{"formula": "Ba3Ge4Ta6O26", "sg": "#189", "xc": "r²SCAN", "mean atomic volume [Å³ per atom]": 14.5}
{"formula": "CsSn2", "sg": "P-3m1", "xc": "GGA-PBEsol", "intrinsic (phonon-limited) resistivity along the easy transport direction at 300 K [uOhm cm]": 78.09, "electrical resistivity anisotropy ratio (max/min)": 2.40, "phonon contribution to the electrical resistivity at 77 K (Ziman formula) [uOhm cm]": 22.77, "temperature coefficient of the phonon-limited resistivity at 300 K [% per K]": 0.34, "Drude relaxation time at 300 K [fs]": 6.4, "PBEsol plasma energy [eV]": 2.82}
{"formula": "ordered Cs0.5Li0.5BeCl3", "sg": "#1", "case": "gap: G0W0", "xc": "the Bethe-Salpeter equation (on r2SCAN's bands)", "S_1 exciton binding energy (BSE) [eV]": 0.995, "energy separation from S_1 to the first bright excitonic state [meV]": 145, "energy difference ΔE between the first non-dark singlet state and the lowest singlet state [meV]": 104, "total oscillator strength of the first bright excitonic transition [per nm³]": 0.54, "first bright exciton's oscillator strength in its most strongly absorbed polarisation [per nm³]": 1.6, "ΔE_ST [meV]": 169.1}
{"formula": "SiCH2Br2", "sg": "Ama2", "xc": "r2SCAN+rVV10", "mean atomic volume [Å³ per atom]": 18.9}
{"formula": "Y2ZnSe4", "sg": "Fd-3m", "xc": "r²SCAN", "high-frequency dielectric constant": 6.80}
{"formula": "YPd3H", "sg": "#194", "xc": "r²SCAN", "mass density [g/cm3]": 9.35, "energy relative to the most stable decomposition products [meV atom⁻¹]": -25, "cohesion energy [eV/atom]": 4.51, "DOS at the Fermi level [per eV per atom]": 0.20}
{"formula": "PtGa2", "sg": "#64", "xc": "r2SCAN+rVV10", "magnetization M [μB per atom]": 0.00}
{"formula": "SrMgHF3", "sg": "#36", "xc": "HSE", "calculated energy gap [eV]": 6.85}